DFT results

β-Mg2P2O7 (space group C2/m) was studied in r2SCAN+rVV10, where its net magnetization equals 0.0 Bohr magnetons per atom. Within DFT (r2SCAN), Pb₂TeO₅ (space group C2/c) is found to have a net magnetization of 0.0 Bohr magnetons per atom. Pr2BeSb4 (space group P-4m2) was studied in DFT (r2SCAN) (remark: 4f moments left out), where its net magnetization equals 0.0 Bohr magnetons per atom. Within DFT (r2SCAN), Ac2HgCd (space group Fm-3m) (remark: the magnetic order is undecided) is found to have a net magnetization of 0.1 Bohr magnetons per atom. Within DFT (r2SCAN), IrFe₃Si₄ (space group R3) (remark: the magnetic order is undecided) is found to have a net magnetization of 0.0 Bohr magnetons per atom. Within r2SCAN+rVV10, Bi14PdBr16 (space group P-1) is found to have a net magnetization of 0.0 Bohr magnetons per atom. Within r2SCAN+rVV10, CaFe2P2 (space group I4/mmm) is found to have a net magnetization of 0.0 Bohr magnetons per atom. Al₇BiGd₈O₂₄ (space group P-1) was studied in DFT (r2SCAN) (remark: the magnetic order is undecided), where its net magnetization equals 0.0 Bohr magnetons per atom. Within DFT (r2SCAN), IrGe₄ (space group P3₁21) is found to have a net magnetization of 0.0 Bohr magnetons per atom. KNaSrNb6Cl18 (space group R3) was studied in hybrid DFT (HSE06), where its net magnetization equals 0.0 Bohr magnetons per atom. Within hybrid DFT (HSE06), SnNa₂O₃ (space group C2/c) is found to have a net magnetization of 0.0 Bohr magnetons per atom. Within DFT (r2SCAN), V₃AsO (space group Cmcm) is found to have a net magnetization of 0.0 Bohr magnetons per atom.